an extra Rh atom in amorphous Sc2O3, charge +1, mean over cells' lowest sites; r2SCAN (remark: this method missed its lab check; a learned potential made the glass); d_min(Rh–X), X = any neighbouring atom: 2.02 Å
an extra Rh atom in phosphosilicate glass with one P to eight Si, charge +2, mean over cells' lowest sites; r2SCAN (remark: this method missed its lab check; the glass is a bond-switching model); d_min(Rh–X), X = any neighbouring atom: 2.03 Å
interstitially incorporated Rh in amorphous Si₂N₂O, charge state +1, averaged over the lowest-energy site in each cell; r2SCAN (remark: this method missed its lab check; a learned potential made the glass; the guest binds to a flaw of the glass in some cells); d_min(Rh–X), X = any neighbouring atom: 2.07 Å